Compound & Symmetry & Case & Method & Remark & Surface energy σ [J/m^2] & experimental value \\
\hline
HfAu$_2$Zn & Fm-3m, #225 & (110)-oriented surface, 6.9 Å thick film & HSE06 & doubtful: it includes the strain energy of another functional's geometry & 1.4 & - \\
Sc4RhPd2Ag & R-3m & (10-10) surface, 6.7 Å film & SevenNet-0 (machine-learned potential) & - & 1.1 & - \\
LaYPd$_2$In$_4$ & Amm2, #38 & (010)-oriented surface, 11.4 Å thick film & HSE06 & doubtful: it includes the strain energy of another functional's geometry & 1.1 & - \\
Cu5Ge & C2/m & (100) surface, 7.6 Å film & HSE06 & doubtful: it includes the strain energy of another functional's geometry & 1.3 & - \\
PtCu3 & P63/mmc & (0001) surface, 6.3 Å film & HSE06 & doubtful: it includes the strain energy of another functional's geometry & 1.4 & - \\
Ti$_3$WRu$_4$ & R-3m, #166 & (11-20)-oriented surface, 10.8 Å thick film & WC & doubtful: it includes the strain energy of another functional's geometry & 2.5 & - \\
CdZn$_2$S$_2$Se & P6$_3$mc, #186 & (10-10)-oriented surface, 6.8 Å thick film & r2SCAN & - & 0.4 & - \\
Cu$_8$In & I4/mmm, #139 & (100)-oriented surface, 3.9 Å thick film & BEEF-vdW & doubtful: it includes the strain energy of another functional's geometry & 1.4 & - \\
RuRhCoAl & P3m1, #156 & (11-20)-oriented surface, 5.4 Å thick film & r2SCAN & - & 2.3 & - \\
ULa$_2$O$_6$ & P-3m1, #164 & (11-20)-oriented surface, 3.9 Å thick film & r2SCAN+rVV10 & - & 0.9 & - \\
YCo2Ga2 & P4/nmm & (100) surface, 4.0 Å film & MACE-MPA-0 (machine-learned potential) & - & 1.1 & - \\
Ru2Pt3 & R-3m & (10-11) surface, 9.4 Å film & MACE-MPA-0 (machine-learned potential) & - & 2.3 & - \\
K$_2$PdS$_2$ & Immm, #71 & (100)-oriented surface, 10.8 Å thick film & MACE-MPA-0 (machine-learned potential) & - & 0.7 & - \\
ScAu$_2$Zn & Fm-3m, #225 & (110)-oriented surface, 4.6 Å thick film & HISS & doubtful: it includes the strain energy of another functional's geometry & 1.1 & - \\
In$_5$NP$_3$As & R3m, #160 & (11-20)-oriented surface, 8.1 Å thick film & rSCAN & doubtful: it includes the strain energy of another functional's geometry & 0.5 & - \\
CoCu$_2$ & P2/m, #10 & (001)-oriented surface, 12.3 Å thick film & HSE06 & doubtful: it includes the strain energy of another functional's geometry & 1.7 & - \\
CdO & I4/mcm, #140 & (110)-oriented surface, 10.8 Å thick film & r2SCAN & - & 0.7 & CdO (Fm-3m): mean surface energy = 0.5 J/m² (rough surface enthalpy from heat of dissolution of powder, heat of solution calorimetry) \\
TaAuAl & P4/nmm, #129 & (100)-oriented surface, 8.5 Å thick film & PBEsol & - & 2.0 & - \\
NaHF$_2$ & Pnnm, #58 & (001)-oriented surface, 6.9 Å thick film & BLYP & doubtful: it includes the strain energy of another functional's geometry & 0.2 & - \\
MgZn$_2$Se$_2$Te & Imm2, #44 & (100)-oriented surface, 4.1 Å thick film & HSE06 & - & 0.2 & - \\
Zr$_2$PdSi$_2$ & Immm, #71 & (100)-oriented surface, 7.6 Å thick film & LDA & doubtful: it includes the strain energy of another functional's geometry & 2.5 & - \\
Zr$_4$N & Cmce, #64 & (110)-oriented surface, 11.1 Å thick film & PBEsol & - & 2.3 & - \\
Pd$_6$ZnIn$_5$ & C2/m, #12 & (010)-oriented surface, 20.5 Å thick film & HISS & doubtful: it includes the strain energy of another functional's geometry & 1.0 & - \\
Nb$_4$N$_5$ & I4/m, #87 & (110)-oriented surface, 4.8 Å thick film & HSE06 & doubtful: it includes the strain energy of another functional's geometry & 2.4 & - \\
Sc$_4$InBiN$_2$ & P-6m2, #187 & (11-20)-oriented surface, 6.6 Å thick film & PBEsol & - & 1.4 & - \\
NaNiO$_2$ & P2$_1$/c, #14 & (010)-oriented surface, 7.5 Å thick film & HSE06 & doubtful: it includes the strain energy of another functional's geometry & 1.3 & - \\
tetragonal LiYF$_4$ & - & (001)-oriented surface, 8.0 Å thick film & HISS & doubtful: it includes the strain energy of another functional's geometry & 0.8 & - \\
Pu$_2$Pt$_2$In & P4/mbm, #127 & (100)-oriented surface, 3.8 Å thick film & optB86b-vdW & not the ground state; doubtful: it includes the strain energy of another functional's geometry & 1.5 & - \\
HfTaAu & P4/nmm, #129 & (100)-oriented surface, 6.9 Å thick film & mBEEF & doubtful: it includes the strain energy of another functional's geometry & 2.2 & - \\
Cd$_5$Se$_2$Te$_3$ & Imm2, #44 & (100)-oriented surface, 9.0 Å thick film & PET-OMat-S (machine-learned potential) & - & 0.2 & - \\
Ta$_6$W$_5$Al & Immm, #71 & (001)-oriented surface, 6.8 Å thick film & r2SCAN+rVV10 & - & 3.5 & - \\
SnNi$_2$Se$_3$ & P-3m1, #164 & (0001)-oriented surface, 10.1 Å thick film & MACE-MPA-0 (machine-learned potential) & - & 0.2 & - \\